| formula | symmetry | theory | result |
|---|---|---|---|
| Rb2HgZn2Se4 | C2/m | r2SCAN+rVV10 | per-atom electron population of the occupied Se(4p) states 5.2; VBM-referenced center of mass of the occupied Se 4p partial DOS -2.45 eV |
| InIr<sub>6</sub>La<sub>12</sub> | Im-3, #204 | r2SCAN | per-atom electron population of the occupied In(5s) states 1.3; indium 5s band centre (filled states only, Fermi level at zero) -5.01 eV; per-atom electron population of the occupied In(5p) states 2.4; indium 5p band centre (filled states only, Fermi level at zero) -0.92 eV |
| GaLaN | Cmcm, #63 | r2SCAN | per-atom electron population of the occupied La(5d) states 1.6; lanthanum 5d band centre (filled states only, Fermi level at zero) -3.18 eV; per-atom electron population of the occupied La(4f) states 0.2; lanthanum 4f band centre (filled states only, Fermi level at zero) -2.42 eV; per-atom electron population of the occupied Ga(4s) states 0.9; gallium 4s band centre (filled states only, Fermi level at zero) -7.31 eV |
| KAsP2O8 | R-3 | r2SCAN | per-atom electron population of the occupied P(3p) states 1.1; VBM-referenced center of mass of the occupied P 3p partial DOS -5.26 eV; per-atom electron population of the occupied O(2p) states 5.0; VBM-referenced center of mass of the occupied O 2p partial DOS -2.82 eV |
| LiTlPuCl6 | P-31c | r2SCAN+U | per-atom electron population of the occupied Cl(3p) states 5.4; VBM-referenced center of mass of the occupied Cl 3p partial DOS -1.70 eV |
| BiMg<sub>4</sub>RbSb<sub>2</sub> | P4/mmm, #123 | r2SCAN+rVV10 | per-atom electron population of the occupied Sb(5s) states 1.8; VBM-referenced center of mass of the occupied Sb 5s partial DOS -8.58 eV; per-atom electron population of the occupied Sb(5p) states 4.7; VBM-referenced center of mass of the occupied Sb 5p partial DOS -1.50 eV |
| Ag<sub>2</sub>IrSc<sub>8</sub> | C2/m, #12 | r2SCAN | per-atom electron population of the occupied Sc(3d) states 1.9; scandium 3d band centre (filled states only, Fermi level at zero) -1.41 eV; per-atom electron population of the occupied Ir(5d) states 8.1; iridium 5d band centre (filled states only, Fermi level at zero) -3.21 eV; per-atom electron population of the occupied Ag(4d) states 9.7; silver 4d band centre (filled states only, Fermi level at zero) -5.51 eV |
| 10M martensite GaMnNi<sub>2</sub> | C2/m, #12 | r2SCAN | per-atom electron population of the occupied Ni(3d) states 8.9; nickel 3d band centre (filled states only, Fermi level at zero) -2.33 eV; per-atom electron population of the occupied Mn(3d) states 5.6; manganese 3d band centre (filled states only, Fermi level at zero) -2.91 eV; per-atom electron population of the occupied Ga(4s) states 1.3; gallium 4s band centre (filled states only, Fermi level at zero) -7.76 eV |
| Ba3Ga3N5 | P-1 | r2SCAN | per-atom electron population of the occupied Ba(5p) states 5.9; VBM-referenced center of mass of the occupied Ba 5p partial DOS -12.23 eV; per-atom electron population of the occupied Ga(4s) states 0.8; VBM-referenced center of mass of the occupied Ga 4s partial DOS -7.54 eV; per-atom electron population of the occupied Ga(4p) states 1.1; VBM-referenced center of mass of the occupied Ga 4p partial DOS -3.04 eV |
| Ba<sub>2</sub>GeSe | Cmcm, #63 | r2SCAN+rVV10 | per-atom electron population of the occupied Se(4p) states 5.4; selenium 4p band centre (filled states only, Fermi level at zero) -3.55 eV |
| BiCuYb | P6<sub>3</sub>/mmc, #194 | r2SCAN | per-atom electron population of the occupied Yb(5d) states 1.8; per-atom electron population of the occupied Yb(4f) states 13.9; ytterbium 4f band centre (filled states only, Fermi level at zero) -0.30 eV; per-atom electron population of the occupied Cu(3d) states 9.8; copper 3d band centre (filled states only, Fermi level at zero) -3.45 eV; per-atom electron population of the occupied Bi(6s) states 1.5 |
| KNiVO4·H2O | Pmn21 | r2SCAN+U | per-atom electron population of the occupied O(2p) states 5.0; VBM-referenced center of mass of the occupied O 2p partial DOS -2.66 eV; per-atom electron population of the occupied H(1s) states 0.4; VBM-referenced center of mass of the occupied H 1s partial DOS -7.43 eV |
| CaCo<sub>6</sub>Ga<sub>6</sub> | Immm, #71 | r2SCAN | per-atom electron population of the occupied Co(3d) states 7.8; cobalt 3d band centre (filled states only, Fermi level at zero) -2.69 eV; per-atom electron population of the occupied Ga(4s) states 1.2; gallium 4s band centre (filled states only, Fermi level at zero) -6.70 eV; per-atom electron population of the occupied Ga(4p) states 2.4; gallium 4p band centre (filled states only, Fermi level at zero) -3.75 eV |
| Ce<sub>2</sub>O<sub>10</sub>U<sub>3</sub> | P-1, #2 | r2SCAN+U | per-atom electron population of the occupied U(5f) states 2.6; uranium 5f band centre (filled states only, Fermi level at zero) -1.86 eV; per-atom electron population of the occupied O(2p) states 4.7; oxygen 2p band centre (filled states only, Fermi level at zero) -4.21 eV |
| In<sub>3</sub>MgPt<sub>2</sub>Sr<sub>2</sub> | Cm, #8 | r2SCAN | per-atom electron population of the occupied Pt(5d) states 9.3; platinum 5d band centre (filled states only, Fermi level at zero) -3.19 eV; per-atom electron population of the occupied In(5s) states 1.4; indium 5s band centre (filled states only, Fermi level at zero) -5.57 eV; per-atom electron population of the occupied In(5p) states 2.5; indium 5p band centre (filled states only, Fermi level at zero) -2.52 eV |
| B<sub>2</sub>Pt<sub>8</sub>Zn | C2/m, #12 | r2SCAN | per-atom electron population of the occupied Pt(5d) states 9.0; platinum 5d band centre (filled states only, Fermi level at zero) -3.43 eV; per-atom electron population of the occupied Zn(3d) states 10; zinc 3d band centre (filled states only, Fermi level at zero) -7.25 eV; per-atom electron population of the occupied B(2p) states 2.4; boron 2p band centre (filled states only, Fermi level at zero) -5.47 eV |
| Rb3HPo | Pm-3m | r2SCAN+rVV10 | per-atom electron population of the occupied Rb(4p) states 6.0; VBM-referenced center of mass of the occupied Rb 4p partial DOS -11.25 eV; per-atom electron population of the occupied H(1s) states 1.6; VBM-referenced center of mass of the occupied H 1s partial DOS -1.29 eV; per-atom electron population of the occupied Po(6p) states 5.3; VBM-referenced center of mass of the occupied Po 6p partial DOS -0.46 eV |
| ordered Ag<sub>7</sub>In<sub>0.5</sub>Ga<sub>0.5</sub> | Amm2, #38 | r2SCAN | per-atom electron population of the occupied Ag(4d) states 9.9; silver 4d band centre (filled states only, Fermi level at zero) -4.84 eV; per-atom electron population of the occupied In(5s) states 1.3; indium 5s band centre (filled states only, Fermi level at zero) -6.06 eV; per-atom electron population of the occupied In(5p) states 2.6; indium 5p band centre (filled states only, Fermi level at zero) -3.62 eV |
| CaCs<sub>3</sub>Np<sub>3</sub>S<sub>8</sub> | R-3m, #166 | r2SCAN+rVV10 | per-atom electron population of the occupied Cs(5p) states 6.0; cesium 5p band centre (filled states only, Fermi level at zero) -9.30 eV; per-atom electron population of the occupied Np(6d) states 2.2; per-atom electron population of the occupied Np(5f) states 4.0; neptunium 5f band centre (filled states only, Fermi level at zero) -1.22 eV; per-atom electron population of the occupied S(3p) states 4.8 |
| InNi<sub>6</sub>Ti | P4/mmm, #123 | r2SCAN | per-atom electron population of the occupied In(5p) states 2.5; indium 5p band centre (filled states only, Fermi level at zero) -4.10 eV |
| AuGa<sub>4</sub>PtY<sub>2</sub> | Amm2, #38 | r2SCAN | per-atom electron population of the occupied Ga(4s) states 1.1; gallium 4s band centre (filled states only, Fermi level at zero) -7.05 eV; per-atom electron population of the occupied Ga(4p) states 2.3; gallium 4p band centre (filled states only, Fermi level at zero) -3.41 eV |
| AgCl<sub>8</sub>Fe<sub>2</sub>Tl | R-3, #148 | r2SCAN+U+rVV10 | per-atom electron population of the occupied Tl(6s) states 2.0; VBM-referenced center of mass of the occupied Tl 6s partial DOS -3.51 eV; per-atom electron population of the occupied Tl(6p) states 0.7; per-atom electron population of the occupied Ag(4d) states 9.9; VBM-referenced center of mass of the occupied Ag 4d partial DOS -1.54 eV; per-atom electron population of the occupied Fe(3d) states 5.8 |
| Cu2NiV3(PO4)6 | P1 | r2SCAN+U | per-atom electron population of the occupied Cu(3d) states 9.2; VBM-referenced center of mass of the occupied Cu 3d partial DOS -2.58 eV; per-atom electron population of the occupied Ni(3d) states 8.2; VBM-referenced center of mass of the occupied Ni 3d partial DOS -2.23 eV; per-atom electron population of the occupied V(3d) states 2.9; VBM-referenced center of mass of the occupied V 3d partial DOS -3.84 eV |
| HfNiRhZn | F-43m, #216 | r2SCAN | per-atom electron population of the occupied Zn(3d) states 9.9; zinc 3d band centre (filled states only, Fermi level at zero) -7.30 eV |
| Na<sub>3</sub>PaSe<sub>6</sub>Zr<sub>2</sub> | P-1, #2 | r2SCAN | per-atom electron population of the occupied Pa(6d) states 2.6; per-atom electron population of the occupied Pa(5f) states 1.8; protactinium 5f band centre (filled states only, Fermi level at zero) -1.27 eV; per-atom electron population of the occupied Zr(4d) states 2.9; zirconium 4d band centre (filled states only, Fermi level at zero) -2.99 eV; per-atom electron population of the occupied Se(4p) states 4.7 |
| As<sub>2</sub>Ca<sub>4</sub>Te | Fd-3m, #227 | r2SCAN+rVV10 | per-atom electron population of the occupied Te(5p) states 5.4; VBM-referenced center of mass of the occupied Te 5p partial DOS -1.52 eV |
| Ru<sub>2</sub>Sn<sub>3</sub>Ti<sub>3</sub> | P-62m, #189 | r2SCAN | per-atom electron population of the occupied Sn(5p) states 2.8; tin 5p band centre (filled states only, Fermi level at zero) -3.69 eV |
| C<sub>20</sub>H<sub>28</sub>CoN<sub>4</sub>O<sub>12</sub> | P-1, #2 | r2SCAN+rVV10 | per-atom electron population of the occupied C(2p) states 2.5; VBM-referenced center of mass of the occupied C 2p partial DOS -5.77 eV; per-atom electron population of the occupied O(2p) states 4.9; VBM-referenced center of mass of the occupied O 2p partial DOS -4.64 eV |
| Ag<sub>6</sub>F<sub>12</sub>Ni | R-3, #148 | r2SCAN+U | per-atom electron population of the occupied Ag(4d) states 9.5; silver 4d band centre (filled states only, Fermi level at zero) -2.28 eV; per-atom electron population of the occupied Ni(3d) states 8.1; nickel 3d band centre (filled states only, Fermi level at zero) -2.56 eV; per-atom electron population of the occupied F(2p) states 5.7; fluorine 2p band centre (filled states only, Fermi level at zero) -4.08 eV |
| Al<sub>4</sub>CuInSe<sub>8</sub> | C2, #5 | r2SCAN | per-atom electron population of the occupied Cu(3d) states 9.8; VBM-referenced center of mass of the occupied Cu 3d partial DOS -0.93 eV; per-atom electron population of the occupied In(5s) states 1.0; VBM-referenced center of mass of the occupied In 5s partial DOS -6.76 eV; per-atom electron population of the occupied In(5p) states 1.5; per-atom electron population of the occupied Al(3p) states 1.6 |
| Ga<sub>2</sub>Hf<sub>6</sub>Mn | P-62m, #189 | r2SCAN | per-atom electron population of the occupied Hf(5d) states 3.0; hafnium 5d band centre (filled states only, Fermi level at zero) -1.70 eV; per-atom electron population of the occupied Mn(3d) states 5.8; manganese 3d band centre (filled states only, Fermi level at zero) -2.40 eV; per-atom electron population of the occupied Ga(4s) states 1.1; gallium 4s band centre (filled states only, Fermi level at zero) -6.63 eV |
| Au<sub>3</sub>Bi<sub>4</sub>O<sub>12</sub> | Im-3, #204 | r2SCAN | per-atom electron population of the occupied Bi(6s) states 1.6; bismuth 6s band centre (filled states only, Fermi level at zero) -8.80 eV; per-atom electron population of the occupied Bi(6p) states 1.2; bismuth 6p band centre (filled states only, Fermi level at zero) -4.73 eV; per-atom electron population of the occupied Au(5d) states 8.8; gold 5d band centre (filled states only, Fermi level at zero) -4.40 eV |